| crystal | space group | case | functional | result |
|---|---|---|---|---|
| wurtzite CdS | - | +1% [1-100] uniaxial strain | PET-OMat-S (machine-learned potential) | energy relative to the unstrained cell 0.410 meV/atom; uniaxial stress, positive in tension 0.498 GPa |
| B3 N2 P1 | I-4m2, No. 119 | -2.4% [110] uniaxial strain | GGA-PBEsol | energy relative to the unstrained cell 6.790 meV/atom; uniaxial stress, positive in tension -11.70 GPa |
| B2 O6 Pb1 Sn1 | R-3, No. 148 | +3% [0001] uniaxial strain | PET-OMAD-S (machine-learned potential) | energy relative to the unstrained cell 2.329 meV/atom; uniaxial stress, positive in tension 1.961 GPa |
| Cu1 Pt1 Sr1 Zn1 | R3m, No. 160 | +0.8% [1-100] uniaxial strain | PET-OMat-S (machine-learned potential) | energy relative to the unstrained cell 0.384 meV/atom; uniaxial stress, positive in tension 0.700 GPa |
| Mg1 Pb2 S1 Se2 | Imm2, No. 44 | +0.75% [100] uniaxial strain | DFT-LDA | energy relative to the unstrained cell 0.308 meV/atom; uniaxial stress, positive in tension 0.561 GPa |
| K2 Na2 O1 Se1 | P4mm, No. 99 | (100)-plane biaxial strain: +1.6%, cell clamped out of plane | PET-OMat-S (machine-learned potential) | energy relative to the unstrained cell 2.148 meV/atom; mean in-plane stress, positive in tension 0.854 GPa |
| ScGaZnO4 | R3m | +1.5% biaxial strain in the (0001) plane, other dimensions held | r2SCAN meta-GGA | energy relative to the unstrained cell 6.569 meV/atom; mean in-plane stress, positive in tension 6.003 GPa |
| Ge1 Si1 | R-3m, No. 166 | (0001) plane strained biaxially by -1.5% | WC | energy relative to the unstrained cell 6.115 meV/atom; mean in-plane stress, positive in tension -3.080 GPa |
| As1 Na2 P1 S4 | P1, No. 1 | +1% [001] uniaxial strain | GGA-PBEsol | energy relative to the unstrained cell 0.103 meV/atom; uniaxial stress, positive in tension 0.149 GPa |
| Ga2Al3P4As | Imm2 | +1.2% biaxial strain in the (010) plane | GGA-PBEsol | energy relative to the unstrained cell 3.201 meV/atom; mean in-plane stress, positive in tension 2.035 GPa |
| Hf1 Li2 Se5 Sr2 | C2/m, No. 12 | (001) plane strained biaxially by -1.5% | BEEF-vdW | energy relative to the unstrained cell 3.282 meV/atom; mean in-plane stress, positive in tension -1.395 GPa |
| InAl3P2Sb2 | R3m | +0.5% biaxial strain in the (0001) plane | r2SCAN meta-GGA | energy relative to the unstrained cell 0.566 meV/atom; mean in-plane stress, positive in tension 0.689 GPa |
| 15R-SiC | - | (11-20) plane strained biaxially by +1.6% | GGA-PBEsol | energy relative to the unstrained cell 8.883 meV/atom; mean in-plane stress, positive in tension 8.422 GPa |
| B1 Pd2 | Pnnm, No. 58 | +2% [001] uniaxial strain | PET-OMat-S (machine-learned potential) | energy relative to the unstrained cell 2.530 meV/atom; uniaxial stress, positive in tension 3.057 GPa |
| rhombohedral BiFeO3 | R3c, No. 161 | -1.5% [0001] uniaxial strain | MACE-MPA-0 (machine-learned potential) | energy relative to the unstrained cell 1.060 meV/atom; uniaxial stress, positive in tension -1.775 GPa |
| Al3 As3 In1 Sb1 | P3m1, No. 156 | (10-10) plane strained biaxially by -1.5% | r2SCAN meta-GGA | energy relative to the unstrained cell 4.981 meV/atom; mean in-plane stress, positive in tension -2.090 GPa |